First-principles data

wurtzite gallium nitride [#186], F(N)–S(N), net spin 1 μB at charge +2 and 0 μB at charge +1 by r2SCAN meta-GGA (remark: one charge is never the lowest (negative U); the pair isn't bound at some charges; such barriers missed their lab check, and real ones can be far lower) -> classical capture barrier from the configuration-coordinate curves (electron capture at charge +2) 0.04 eV, Marcus capture barrier (electron capture at charge +2) 0.04 eV, Marcus capture barrier (hole capture at charge +1) 0.00 eV
β-gallium(III) oxide, Bi(Ga) center, on the Ga site with 6 O neighbours at a mean 2.00 Å, net spin 0 μB at charge +2 and 1 μB at charge +1 by DD-r2SCAN (remark: the host also self-traps holes; such barriers missed their lab check, and real ones can be far lower) -> classical capture barrier from the configuration-coordinate curves (hole capture at charge +1) 0.49 eV, Marcus capture barrier (hole capture at charge +1) 0.37 eV
low quartz (silica), C(O)–P(Si), net spin 0 μB at charge +3 and 1 μB at charge +2 by DD-r2SCAN (remark: one charge is never the lowest (negative U); the pair isn't bound at some charges; an unsure charge correction; one vibration describes it poorly; such barriers missed their lab check, and real ones can be far lower) -> classical capture barrier from the configuration-coordinate curves (hole capture at charge +2) 0.25 eV, Marcus capture barrier (hole capture at charge +2) 0.02 eV
monoclinic hafnia [#14], C(O)–La(Hf), on the O site with 4 Hf neighbours at a mean 2.20 Å, net spin 0 μB at charge -1 and 1 μB at charge -2, in a metastable form at charge -2 by r2SCAN meta-GGA (remark: a lower electronic state was found; such barriers missed their lab check, and real ones can be far lower) -> classical capture barrier from the configuration-coordinate curves (electron capture at charge -1) 0.15 eV
monoclinic zirconium dioxide [#14], Se(O) center, on the O site with 3 Zr neighbours at a mean 2.09 Å, net spin 0 μB at charge +2 and 1 μB at charge +1, in a metastable form at charge +2 by DD-r2SCAN (remark: it has rearranged away from the named sites; one charge is never the lowest (negative U); the host also self-traps holes; such barriers missed their lab check, and real ones can be far lower) -> classical capture barrier from the configuration-coordinate curves (hole capture at charge +1) 0.19 eV, Marcus capture barrier (hole capture at charge +1) 0.11 eV
corundum (aluminum oxide), As(Al) center, net spin 1 μB at charge -3 and 0 μB at charge -4, in a metastable form at charge -3 by DD-r2SCAN (remark: one charge is never the lowest (negative U); an unsure charge correction; the carrier changes its orbital on the way; such barriers missed their lab check, and real ones can be far lower) -> classical capture barrier from the configuration-coordinate curves (electron capture at charge -3) 0.05 eV, Marcus capture barrier (electron capture at charge -3) 0.05 eV
rutile TiO2 [P42/mnm], Ni on Ti's site, net spin 0 μB at charge 0 and 1 μB at charge -1 by HSE06 hybrid DFT (remark: the same atoms are lower as another defect; the spin is unsure; a lower electronic state was found; depends on the cell's size; the host also self-traps holes; such barriers missed their lab check, and real ones can be far lower) -> classical capture barrier from the configuration-coordinate curves (hole capture at charge -1) 0.09 eV, Marcus capture barrier (hole capture at charge -1) 0.09 eV
ordered Hf0.5Zr0.5O2 [#7], v(O)–v(O), on the O site with 2 Hf + 2 Zr neighbours at a mean 2.19 Å and the O site with 2 Hf + 2 Zr neighbours at a mean 2.19 Å, net spin 0 μB at charge 0 and 1 μB at charge -1, in a metastable form at charge 0 by HSE06 hybrid DFT (remark: one charge is never the lowest (negative U); such barriers missed their lab check, and real ones can be far lower) -> classical capture barrier from the configuration-coordinate curves (electron capture at charge 0) 0.00 eV, Marcus capture barrier (electron capture at charge 0) 0.00 eV
hexagonal La2O3 [P-3m1], Bi on La's site, net spin 1 μB at charge -1 and 0 μB at charge -2 by HSE06 hybrid DFT (remark: one charge is never the lowest (negative U); the same atoms are lower as another defect; the host also self-traps holes; such barriers missed their lab check, and real ones can be far lower) -> classical capture barrier from the configuration-coordinate curves (hole capture at charge -2) 2.31 eV, Marcus capture barrier (hole capture at charge -2) 1.37 eV
bixbyite indium(III) oxide, Se(O) center, net spin 1 μB at charge +1 and 0 μB at charge 0 by HISS (remark: one charge is never the lowest (negative U); such barriers missed their lab check, and real ones can be far lower) -> classical capture barrier from the configuration-coordinate curves (electron capture at charge +1) 0.02 eV, Marcus capture barrier (electron capture at charge +1) 0.06 eV
wurtzite aluminum nitride [#186], Cr(Al) center, net spin 4 μB at charge -1 and 5 μB at charge -2 by HISS (remark: such barriers missed their lab check, and real ones can be far lower) -> classical capture barrier from the configuration-coordinate curves (electron capture at charge -1) 0.01 eV, Marcus capture barrier (electron capture at charge -1) 0.01 eV
MgO [Fm-3m], Nb on Mg's site, net spin 2 μB at charge +1 and 3 μB at charge 0 by DD-r2SCAN (remark: the carrier changes its orbital on the way; such barriers missed their lab check, and real ones can be far lower) -> classical capture barrier from the configuration-coordinate curves (electron capture at charge +1) 0.50 eV, Marcus capture barrier (electron capture at charge +1) 0.51 eV
beta-silicon nitride, Mg(Si)–H(i), net spin 1 μB at charge -2 and 0 μB at charge -3 by HSE06 hybrid DFT (remark: one charge is never the lowest (negative U); it has rearranged away from the named sites; the pair isn't bound at some charges; one vibration describes it poorly; such barriers missed their lab check, and real ones can be far lower) -> classical capture barrier from the configuration-coordinate curves (electron capture at charge -2) 0.05 eV, Marcus capture barrier (electron capture at charge -2) 0.01 eV, Marcus capture barrier (hole capture at charge -3) 0.34 eV
diamond cubic silicon [#227], Ge(Si)–N(i), net spin 0 μB at charge +1 and 1 μB at charge 0 by DD-r2SCAN (remark: such barriers missed their lab check, and real ones can be far lower) -> classical capture barrier from the configuration-coordinate curves (hole capture at charge 0) 0.36 eV, Marcus capture barrier (hole capture at charge 0) 0.15 eV
InGaZnO4 [P2/m], Mg on Zn's site next to a vacancy of In, with its cations ordered, on the In site with 6 O neighbours at a mean 2.19 Å, net spin 1 μB at charge -2 and 0 μB at charge -3 by r2SCAN meta-GGA (remark: the same atoms are lower as another defect; the pair isn't bound at some charges; such barriers missed their lab check, and real ones can be far lower) -> classical capture barrier from the configuration-coordinate curves (electron capture at charge -2) 0.20 eV
germanium-I, Bi(Ge)–O(i), net spin 1 μB at charge 0 and 0 μB at charge -1 by HSE06 hybrid DFT (remark: one charge is never the lowest (negative U); the pair isn't bound at some charges; from an extrapolated curve; such barriers missed their lab check, and real ones can be far lower) -> classical capture barrier from the configuration-coordinate curves (electron capture at charge 0) 0.00 eV, classical capture barrier from the configuration-coordinate curves (hole capture at charge -1) 0.04 eV
4H-silicon carbide [#186], C(Si)–F(i), on the hexagonal site of Si, net spin 1 μB at charge 0 and 0 μB at charge -1, in a metastable form at charge -1 by HSE06 hybrid DFT (remark: one charge is never the lowest (negative U); the pair isn't bound at some charges; from an extrapolated curve; such barriers missed their lab check, and real ones can be far lower) -> classical capture barrier from the configuration-coordinate curves (hole capture at charge -1) 0.78 eV
rutile germania [#136], v(O) center, net spin 0 μB at charge +2 and 1 μB at charge +1 by r2SCAN meta-GGA (remark: one charge is never the lowest (negative U); such barriers missed their lab check, and real ones can be far lower) -> classical capture barrier from the configuration-coordinate curves (hole capture at charge +1) 0.04 eV